First-principles data

* NiHfGe [Pnma]: DFT (r2SCAN) 44 component of the elastic stiffness tensor in Voigt notation 101 GPa, 55 component of the elastic stiffness tensor in Voigt notation 96.0 GPa, 66 component of the elastic stiffness tensor in Voigt notation 118 GPa
* BaNbB₂O₆ [R3̄]: DFT (r2SCAN) 11 component of the elastic stiffness tensor in Voigt notation 250 GPa, 12 component of the elastic stiffness tensor in Voigt notation 87.1 GPa, 13 component of the elastic stiffness tensor in Voigt notation 67.0 GPa, 33 component of the elastic stiffness tensor in Voigt notation 84.0 GPa, 44 component of the elastic stiffness tensor in Voigt notation 19.8 GPa, 14 component of the elastic stiffness tensor in Voigt notation 10.0 GPa
* InAgMg₅ [P4/mmm]: DFT (r2SCAN) 11 component of the elastic stiffness tensor in Voigt notation 78.8 GPa, 12 component of the elastic stiffness tensor in Voigt notation 22.8 GPa, 13 component of the elastic stiffness tensor in Voigt notation 35.5 GPa, 33 component of the elastic stiffness tensor in Voigt notation 64.3 GPa, 44 component of the elastic stiffness tensor in Voigt notation 27.8 GPa, 66 component of the elastic stiffness tensor in Voigt notation 25.2 GPa
* Mn(SO4)2 [R3]: r²SCAN+U 15 component of the elastic stiffness tensor in Voigt notation -6.1 GPa
* Mg3IrO6 [R-3]: DFT (r2SCAN) 15 component of the elastic stiffness tensor in Voigt notation 18.1 GPa
* Ba2Ag2CuZnF14 [C2/c]: DFT (r2SCAN) 44 component of the elastic stiffness tensor in Voigt notation 18.6 GPa, 55 component of the elastic stiffness tensor in Voigt notation 20.2 GPa, 66 component of the elastic stiffness tensor in Voigt notation 27.8 GPa, 15 component of the elastic stiffness tensor in Voigt notation 0.2 GPa, 25 component of the elastic stiffness tensor in Voigt notation 1.4 GPa, 35 component of the elastic stiffness tensor in Voigt notation -1.1 GPa
* Sc₅Si₂Bi₂ [Cmce]: DFT (r2SCAN) 11 component of the elastic stiffness tensor in Voigt notation 146 GPa, 12 component of the elastic stiffness tensor in Voigt notation 42.7 GPa, 13 component of the elastic stiffness tensor in Voigt notation 41.7 GPa, 22 component of the elastic stiffness tensor in Voigt notation 149 GPa, 23 component of the elastic stiffness tensor in Voigt notation 25.6 GPa, 33 component of the elastic stiffness tensor in Voigt notation 145 GPa
* Ta₂TiB₂ [P4/mbm]: DFT (r2SCAN) 11 component of the elastic stiffness tensor in Voigt notation 487 GPa, 12 component of the elastic stiffness tensor in Voigt notation 106 GPa, 13 component of the elastic stiffness tensor in Voigt notation 151 GPa, 33 component of the elastic stiffness tensor in Voigt notation 430 GPa, 44 component of the elastic stiffness tensor in Voigt notation 204 GPa, 66 component of the elastic stiffness tensor in Voigt notation 158 GPa
* CrBAsO [Pmc2₁]: DFT (r2SCAN) 11 component of the elastic stiffness tensor in Voigt notation 387 GPa, 12 component of the elastic stiffness tensor in Voigt notation 72.5 GPa, 13 component of the elastic stiffness tensor in Voigt notation 38.2 GPa, 22 component of the elastic stiffness tensor in Voigt notation 202 GPa, 23 component of the elastic stiffness tensor in Voigt notation 86.8 GPa, 33 component of the elastic stiffness tensor in Voigt notation 173 GPa
* TaBSe [R3̄m]: r²SCAN+rVV10 11 component of the elastic stiffness tensor in Voigt notation 293 GPa, 12 component of the elastic stiffness tensor in Voigt notation 65.9 GPa, 13 component of the elastic stiffness tensor in Voigt notation 18.0 GPa, 33 component of the elastic stiffness tensor in Voigt notation 78.4 GPa, 44 component of the elastic stiffness tensor in Voigt notation 20.8 GPa, 14 component of the elastic stiffness tensor in Voigt notation 1.4 GPa
* Ir₂Ca₂P [C2/c]: DFT (r2SCAN) 46 component of the elastic stiffness tensor in Voigt notation 5.5 GPa
* Al₂Ge₂O₇ [C2/c]: DFT (r2SCAN) 44 component of the elastic stiffness tensor in Voigt notation 77.7 GPa, 55 component of the elastic stiffness tensor in Voigt notation 70.8 GPa, 66 component of the elastic stiffness tensor in Voigt notation 64.7 GPa, 15 component of the elastic stiffness tensor in Voigt notation -2.4 GPa, 25 component of the elastic stiffness tensor in Voigt notation 7.4 GPa, 35 component of the elastic stiffness tensor in Voigt notation -19.7 GPa
* Y₂GeS₅ [P2₁/c]: DFT (r2SCAN) 44 component of the elastic stiffness tensor in Voigt notation 28.4 GPa, 55 component of the elastic stiffness tensor in Voigt notation 31.5 GPa, 66 component of the elastic stiffness tensor in Voigt notation 35.3 GPa, 15 component of the elastic stiffness tensor in Voigt notation -12.2 GPa, 25 component of the elastic stiffness tensor in Voigt notation 11.2 GPa, 35 component of the elastic stiffness tensor in Voigt notation 3.2 GPa
* V₃Ti₂Si₄ [P2₁/c]: DFT (r2SCAN) 11 component of the elastic stiffness tensor in Voigt notation 334 GPa, 12 component of the elastic stiffness tensor in Voigt notation 121 GPa, 13 component of the elastic stiffness tensor in Voigt notation 83.6 GPa, 22 component of the elastic stiffness tensor in Voigt notation 339 GPa, 23 component of the elastic stiffness tensor in Voigt notation 82.0 GPa, 33 component of the elastic stiffness tensor in Voigt notation 378 GPa
* CoDySi [Pnma]: DFT (r2SCAN) 44 component of the elastic stiffness tensor in Voigt notation 89.5 GPa, 55 component of the elastic stiffness tensor in Voigt notation 64.5 GPa, 66 component of the elastic stiffness tensor in Voigt notation 87.7 GPa
* Al₄Pt₃PdSr₂ [P4̄m2]: DFT (r2SCAN) 11 component of the elastic stiffness tensor in Voigt notation 142 GPa, 12 component of the elastic stiffness tensor in Voigt notation 70.0 GPa, 13 component of the elastic stiffness tensor in Voigt notation 89.8 GPa, 33 component of the elastic stiffness tensor in Voigt notation 135 GPa, 44 component of the elastic stiffness tensor in Voigt notation 38.0 GPa, 66 component of the elastic stiffness tensor in Voigt notation 11.5 GPa
* AgLaBaO₃ [P2₁/m]: DFT (r2SCAN) 11 component of the elastic stiffness tensor in Voigt notation 90.1 GPa, 12 component of the elastic stiffness tensor in Voigt notation 65.1 GPa, 13 component of the elastic stiffness tensor in Voigt notation 62.3 GPa, 22 component of the elastic stiffness tensor in Voigt notation 121 GPa, 23 component of the elastic stiffness tensor in Voigt notation 60.0 GPa, 33 component of the elastic stiffness tensor in Voigt notation 127 GPa
* C₆H₁₁NO₂ [P1̄]: r²SCAN+rVV10 24 component of the elastic stiffness tensor in Voigt notation -2.3 GPa, 25 component of the elastic stiffness tensor in Voigt notation 0.7 GPa, 26 component of the elastic stiffness tensor in Voigt notation -8.1 GPa, 34 component of the elastic stiffness tensor in Voigt notation -2.1 GPa, 35 component of the elastic stiffness tensor in Voigt notation 0.8 GPa, 36 component of the elastic stiffness tensor in Voigt notation -2.0 GPa
* In₅Ba₅O₁₂ [P1̄]: DFT (r2SCAN) 24 component of the elastic stiffness tensor in Voigt notation 15.0 GPa, 25 component of the elastic stiffness tensor in Voigt notation 2.1 GPa, 26 component of the elastic stiffness tensor in Voigt notation 8.5 GPa, 34 component of the elastic stiffness tensor in Voigt notation 3.0 GPa, 35 component of the elastic stiffness tensor in Voigt notation -10.7 GPa, 36 component of the elastic stiffness tensor in Voigt notation -0.1 GPa
* lead monoxide [Pmn2₁]: r²SCAN+rVV10 11 component of the elastic stiffness tensor in Voigt notation 112 GPa, 12 component of the elastic stiffness tensor in Voigt notation 11.6 GPa, 13 component of the elastic stiffness tensor in Voigt notation 11.5 GPa, 22 component of the elastic stiffness tensor in Voigt notation 37.1 GPa, 23 component of the elastic stiffness tensor in Voigt notation 11.6 GPa, 33 component of the elastic stiffness tensor in Voigt notation 49.8 GPa
* Ra₂MgB₂O₆ [R3̄m]: DFT (r2SCAN) 11 component of the elastic stiffness tensor in Voigt notation 206 GPa, 12 component of the elastic stiffness tensor in Voigt notation 105 GPa, 13 component of the elastic stiffness tensor in Voigt notation 45.2 GPa, 33 component of the elastic stiffness tensor in Voigt notation 93.6 GPa, 44 component of the elastic stiffness tensor in Voigt notation 18.2 GPa, 14 component of the elastic stiffness tensor in Voigt notation 16.0 GPa
* manganese aluminum [Pmma]: DFT (r2SCAN) 11 component of the elastic stiffness tensor in Voigt notation 217 GPa, 12 component of the elastic stiffness tensor in Voigt notation 61.4 GPa, 13 component of the elastic stiffness tensor in Voigt notation -3.5 GPa, 22 component of the elastic stiffness tensor in Voigt notation 147 GPa, 23 component of the elastic stiffness tensor in Voigt notation 71.8 GPa, 33 component of the elastic stiffness tensor in Voigt notation 178 GPa
* ZnPd₃B [Cc]: DFT (r2SCAN) 11 component of the elastic stiffness tensor in Voigt notation 208 GPa, 12 component of the elastic stiffness tensor in Voigt notation 124 GPa, 13 component of the elastic stiffness tensor in Voigt notation 126 GPa, 22 component of the elastic stiffness tensor in Voigt notation 211 GPa, 23 component of the elastic stiffness tensor in Voigt notation 150 GPa, 33 component of the elastic stiffness tensor in Voigt notation 253 GPa
* GaFe₄ [I4/m]: DFT (r2SCAN) (remark: elastically unstable) 11 component of the elastic stiffness tensor in Voigt notation 195 GPa, 12 component of the elastic stiffness tensor in Voigt notation 152 GPa, 13 component of the elastic stiffness tensor in Voigt notation 117 GPa, 33 component of the elastic stiffness tensor in Voigt notation 215 GPa, 44 component of the elastic stiffness tensor in Voigt notation 67.9 GPa, 66 component of the elastic stiffness tensor in Voigt notation 78.9 GPa